Calculated properties

rutile GeO$_2$, point defect B$_\text{O}$ by DFT (r2SCAN) → B dopant offset from the lattice site at q = +3 1.75 angstrom